Simulation summary

When a silicon-on-boron substitution complexed with an oxygen-on-nitrogen substitution in cubic BN (F-43m) (charge +1, spin 1/2, about Cs symmetry, nucleus: B with 3 N at 1.51 to 1.56 Å, with the most spin) is calculated with HSE06 (remark: this charge is never the stable one; in a test radical the isotropic part was over 25% off the all-electron value), the smallest-magnitude principal value of the ¹¹B hyperfine tensor is 60.9 MHz, the intermediate-magnitude principal value of the ¹¹B hyperfine tensor is 64.2 MHz, the largest-magnitude principal value of A(¹¹B) is 147 MHz and the core-polarization contribution to the ¹¹B isotropic hyperfine coupling constant is -40.0 MHz.